First-principles data

Ga at the (10-12)[1-210] symmetric tilt grain boundary in hcp Ru, one solute atom per 0.69 nm² / PBEsol (remark: the same calculation in r2SCAN missed its lab check) / E_seg,min (from a bulk Ru substitutional site, negative if bound): -0.66 eV
clean nickel (111) surface, ordered monolayer of the phosphonic acid C18H39O3P (R-PO(OH)2 → RPO3* + H2, R = octadecyl), grafting density 3.21 molecules/nm², 1 per simulation cell / rev-vdW-DF2 / number of gauche defects in the tails: 0 per cell / mean count of surface attachment bonds: 4 per molecule / mean bond length between adsorbate O and surface Ni: 1.99 Å
GaN(10-10) (clean surface), F atom (bonded to W, and to Ga of the surface; F-W 2.07 Å, F-surface Ga 1.98 Å) of intact adsorbed WF6, adsorbate coverage of 1.01 per nm² / r2SCAN+rVV10 (remark: partly dissociated, with a bond stretched by over 18%) / vertical position with respect to the top non-H surface atom prior to adsorption: 1.5 Å
interstitial H in amorphous Sn-Zn oxide (Sn:Zn = 1:1), mean over sites / HSE06 + transition-state theory with r2SCAN prefactors (remark: a learned potential made the glass; not checked against measurements; in r2SCAN it would probably ionise first at some sites) / common logarithm of the jump frequency in s⁻¹ for the lowest-barrier H migration step among metal cations, charge state -1, at 100 °C: 0.4 / common logarithm of the jump frequency in s⁻¹ for the lowest-barrier H migration step among metal cations, charge state -1, at 250 °C: 4.0 / common logarithm of the jump frequency in s⁻¹ for the lowest-barrier H migration step among metal cations, charge state -1, at 400 °C: 6.0
a bilayer of BiTeCl (Te-Bi-Cl from the bottom) on BiTeCl (Cl-Bi-Te from the bottom) sliding from AcB CaB to AcB AbC stacking, sites lettered from the bottom, anions in capitals / LDA (remark: not checked against measurements) / 2D elastic coefficient C11 for an individual layer: 32.0 N/m / 2D elastic coefficient C12 for an individual layer: 8.3 N/m
amorphous Ni50Ta50 with one Ni atom replaced by Ag, site-averaged / PBEsol on r2SCAN geometries (remark: not checked against measurements; a learned potential made the glass; only 2 sites gave a value; sites were chosen for an easy hop of the host's atom) / binding energy with an adjacent nickel vacancy, positive when binding is favorable: 0.22 eV / barrier to jump into a neighbouring Ni vacancy: 1.45 eV
heavily doped AlP (F-43m) with 3.12% substitution of P by Se ([Se] = 7.6×10²⁰ cm⁻³), neutral dopants on a regular lattice, r2SCAN cell of the dopant-free crystal, SOC off / TASK on r2SCAN geometries (remark: the same calculation in HSE06 missed its lab check) / EF − E_VBM: 2.822 eV / electron conductivity effective mass: 0.396 mₑ / bare plasma frequency ωp: 1.63 eV
single Pt adatom on θ-TaN(0001) carrying a complete NH layer on the next N sites / r2SCAN+rVV10 (remark: this method missed its lab check on metal adatoms; the program warned about an electronic state; the slab's magnetism may be an artefact; an idealized termination) / E_ads (vs. isolated atom, negative = bound): -1.996 eV
interstitial molecular N2 in amorphous In-Ga-Zn-O with In:Ga:Zn of 2:1:3, mean of void-adjacent sites / r2SCAN + transition-state theory (remark: a learned potential made the glass; not checked against measurements; a lower hop is often missed; one hop doesn't show how mobile it is) / log₁₀(k/s⁻¹) of the lowest-barrier N2 migration hop at 100 °C, q = 0: -10.5 / log₁₀(k/s⁻¹) of the lowest-barrier N2 migration hop at 250 °C, q = 0: -3.9 / log₁₀(k/s⁻¹) of the lowest-barrier N2 migration hop at 400 °C, q = 0: -0.2
the second transition state in the aqueous cleavage of the Si-O bond of Si(OSiH3)2(OH)-OH (a cluster model of SiO2) by H2PO4⁻, 3 further explicit waters, etchant at 1 mol/L, associative path; at this point: H transfer / ωB97M-V/SMD//B3LYP-D4 / WBI(Si–O_leaving): 0.48 / intrinsic atomic orbital (IAO) charge on the Si center: 1.86 e / charge of the departing O atom in the intrinsic atomic orbital basis: -0.80 e
a bilayer of GaSe-type Ga2SSe (Se-Ga-Ga-S from the bottom) on SnS2 midway between AbC AccA and AbC BaaB stacking, sites lettered from the bottom, anions in capitals, strained to a common lattice / HSE06-D3(BJ) on r2SCAN+rVV10 geometries (remark: not checked against measurements; sensitive to the layer spacing, which this method didn't relax) / energy relative to AbC AccA stacking: 25.19 meV per unit cell
the reaction HCOOH* → HCO* + OH* on Mo(321) precovered with 9.0 CO per nm², 1.11 nm² cell / RPBE//rev-vdW-DF2 (remark: the layer has a lower arrangement that the search missed; the barrier may be too high, as the path starts above the reactants' lowest state; the layer rearranges into a higher form than its reference, and a lower one may exist; the search may have missed a lower arrangement of the layer; any barrier to entering the layer is left out) / transition-state energy relative to the gas-phase reactant: 0.25 eV
TiSi (titanium monosilicide) (Pnma, No. 62), Ag_i migration, setting with b shortest and a longest / RPBE on r2SCAN geometries (remark: not checked against measurements) / diffusion barrier along [010]: 1.67 eV / activation energy for migration in three dimensions: 2.05 eV / formation energy of the highest transition state for Ag migration, referenced to bulk Ag: 6.60 eV / E_int − E_min, with E_int for the true interstitial and E_min for the lowest-energy form, on a host site: 0.25 eV / migration barrier for purely interstitial diffusion, without occupying a host lattice site: 1.43 eV
bare Al(111) surface, C atom (in C4H10AlO; bonded to 3 H and Al) of the adsorbed product of the step AlMe2(OiPr) → AlMe(OiPr)* + Me*, adsorbate coverage of 0.91 per nm² / r2SCAN on r2SCAN+rVV10 geometries (remark: the product may have lower forms) / net Bader charge of the carbon atom in the ground state: -0.73 e
gas-phase dissociative electron attachment e⁻ + BH(iPr)2 → BH(iPr) + iPr⁻ / PBE0-D3(BJ)//ωB97X-D3(BJ) (remark: not checked against measurements) / thermodynamic threshold energy at 0 K: 4.37 eV
HfO2 (Pca21), Ti on Hf's site next to Y on Hf's site, charge 0, spin 1/2, about C1 symmetry, nucleus: Hf with 7 O at 2.03 to 2.25 Å, 2.25 Å from the atom with the most spin / DD-PBE0 on HSE06 geometries (remark: a lower, rearranged state exists; the electron may be partly the host's own) / net unpaired spin inside the atomic Voronoi polyhedron: -0.004 electrons
non-crystalline In–Ga–Zn oxide with [In]:[Ga]:[Zn] = 1:2:1, O atom (neighbours Ga at 1.81 Å (which has 4 O), Zn at 1.83 Å (3 O), Zn at 1.96 Å (4 O); 2.87 Å from the defect) at an O vacancy (charge +2; the missing O was bonded to 1 In, 1 Ga and 1 Zn; nearest metals Zn at 2.4 Å, Ga at 2.8 Å, In at 2.9 Å, Ga at 3.1 Å and Ga at 3.2 Å) / LAK ΔSCF on r2SCAN geometries (remark: not checked against measurements; a learned potential made the glass; without the cell's charged background, about 0.2 eV higher per unit of positive charge) / O 1s core-level binding energy shift relative to the O average in the defect-free film: 0.46 eV
α-Al2O3 (R-3c), C on O's site next to Y on Al's site, charge -1, spin 1/2, about C1 symmetry, nucleus: Y with 5 O at 2.07 to 2.29 Å and 1 C at 2.20 Å, part of the defect, 2.2 Å from the atom with the most spin / DD-PBE0 on HSE06 geometries / net unpaired spin inside the atomic Voronoi polyhedron: 0.070 electrons
a-Si4O5N2, reaction Si-O + H2 → Si-H + H-O of one molecule with one Si-O bond, minimum encountered when sampling such bonds / r2SCAN+rVV10 (remark: barely checked against measurements; a learned potential made the glass; probably about 0.2 eV too low, to judge by coupled cluster on molecules) / saddle-point energy (isolated molecule + pristine glass taken as zero): 1.34 eV
Ir (Fm-3m), (7 7 -1) surface, unreconstructed, vicinal to (110) / r2SCAN+rVV10 on rescaled PBEsol geometries (remark: not checked against measurements; run without spin, though a magnetic state lies lower) / workfunction: 5.07 eV
EtNH2 adsorbed on bare monoclinic ZrO2(-111), molecular adsorption, coverage 0.75 nm⁻² / HSE06-D3//r2SCAN+rVV10 / Ead (negative values indicate attraction to the surface): -1.62 eV
EtSH adsorbed on bare tetragonal SrTiO3(001), SrO-ended, coverage 0.83 per nm², reacted: split into C2H5S (on Sr) and H (on O), 1 S-H bond opened / r2SCAN+rVV10 (remark: not checked against measurements; the real surface's reconstruction is left out; other products may be lower) / energy change on reactive adsorption of the gas-phase molecule (negative if exothermic): -1.85 eV
Ru monomer on Co(0001) with a quarter of the first-layer atoms replaced by Ni / transition-state theory on r2SCAN+rVV10 with RPBE's prefactor (remark: not checked against measurements; the added element's arrangement is assumed) / surface-diffusion hop rate per path, lowest-barrier direction, 25 °C: 5.6e+09 s⁻¹ / surface-diffusion hop rate per path, lowest-barrier direction, 100 °C: 1.8e+10 s⁻¹ / surface-diffusion hop rate per path, lowest-barrier direction, 250 °C: 6.7e+10 s⁻¹
rutile SnO2 (P42/mnm), Al on Sn's site next to Ga on Sn's site, in its lowest form at each charge / r2SCAN (remark: not checked against measurements) / relaxation volume in charge state -1 with the Fermi level at the valence band maximum: -11.8 Å^3 / trace of the relaxation volume tensor for q = -1, EF at the CBM: -20.3 Å^3
isolated pyridine adduct ScCl3(py) with one Cl atom split off to give ScCl2(py), py: pyridine / r2SCAN-D4//ωB97X-D3(BJ) (remark: not checked against measurements) / dissociation energy at 0 K: 5.31 eV
non-crystalline In–Ga–Zn oxide with [In]:[Ga]:[Zn] = 4:1:1, Ga atom (bonded to 4 O; 3.85 Å from the defect) at an O vacancy (charge +2; the missing O was bonded to 2 In and 1 Ga; nearest metals In at 2.5 Å, Ga at 2.6 Å, In at 2.6 Å, In at 3.2 Å and In at 3.5 Å) / r2SCAN (remark: not checked against measurements; a learned potential made the glass; without the cell's charged background, about 0.2 eV higher per unit of positive charge; with the core hole its sign may differ) / initial-state Ga 1s core-level shift (CLS) from the mean Ga binding energy in the defect-free film: -0.03 eV / change in the atom's initial-state Ga 1s binding energy on introducing the defect: 0.34 eV
α-cristobalite SiO2(101) surface with 4.9 single silanol groups/nm², reaction O-SiH(OH)2* + H2O → O-Si(OH)3* + H2 (co-reactant's ligand exchange; following O-H* + SiH(NMe2)3 → O-SiH(NMe2)2* + HNMe2 and then O-SiH(NMe2)2* + H2O → O-SiH(NMe2)(OH)* + HNMe2 and then O-SiH(NMe2)(OH)* + H2O → O-SiH(OH)2* + HNMe2; the grafted Si is bonded to one O of the surface), simulation box cross-sectional area: 1.63 nm2 / r2SCAN+rVV10 / highest occupied orbital energy E_HOMO of the reacted slab (vacuum level at zero, any gaseous product desorbed): -7.90 eV / slab ε_LUMO referenced to the vacuum level (after the step, any evolved gas removed): -1.44 eV / change in slab dipole per cell along the outward normal from before to after the step, once any volatile product has left: 0.08 e Å
V_O filled by one H in amorphous Ga-Zn-O, Ga:Zn = 1:5, site-averaged / r2SCAN + transition-state theory (remark: a learned potential made the glass; not checked against measurements) / log10(rate/s⁻¹) at T = 100 °C, hydroxyl formation from H bound to metal, lowest-barrier hop, defect charge +1: -3.1 / log10(rate/s⁻¹) at T = 250 °C, hydroxyl formation from H bound to metal, lowest-barrier hop, defect charge +1: 1.5
polar orthorhombic (Pca2_1) HfO2, Y on 12.5% of cation sites, Ge on 6.25% of cation sites, compensating O vacancies on 3.12% of O sites, at zero stress, single quasirandom Hf26Y4Ge2O62 supercell without domain walls, tensor axes: 1 long axis, 3 along P (P = 0 in fluorite) / r2SCAN+rVV10 (remark: not checked against measurements) / C11: 342 GPa / C22: 377 GPa / C33: 366 GPa / C23: 121 GPa / C13: 103 GPa / C12: 130 GPa
a-As2Se3, reaction Se-Se + HCl → Se-Cl + H-Se of one molecule with one Se-Se bond, site-averaged over 2 representative bonds / r2SCAN+rVV10 (remark: barely checked against measurements; a learned potential made the glass; probably about 0.2 eV too low, to judge by coupled cluster on molecules; many such bonds gave no path; at some sites a higher saddle may lie on the way) / saddle-point energy (isolated molecule + pristine glass taken as zero): 1.21 eV / Ea (from the molecule's lowest state next to the bond): 1.45 eV
one Se atom on suspended monolayer hexagonal BN with a 21.8° tilt boundary composed of pentagon and heptagon rings that has N–N bonds, relaxed defect asymmetric between its two sides, one designated the upper / RPBE-D3(0) on r2SCAN+rVV10 geometries (remark: barely checked against measurements) / Eb (most stable site, vs. free atom, positive when bound): 1.46 eV / deepest-site energy referenced to an adatom on the defect-free sheet: -1.06 eV
Ge on Ga's site with added H near the interface of Al2O3 on cation-terminated In0.5Ga0.5As(001), 3.6 Å into the In0.5Ga0.5As from interface 1, its upper cation-terminated (001) face against Al2O3 / HISS (remark: one site in one model; the passivant doesn't stay bonded at the defect; includes a wider rearrangement of the stack; not checked against measurements) / binding energy relative to an isolated H atom (positive if bound) with the Fermi level at the valence band maximum of In0.5Ga0.5As: 1.99 eV / BE w.r.t. free H atom (positive = bound, midgap EF in In0.5Ga0.5As): 1.57 eV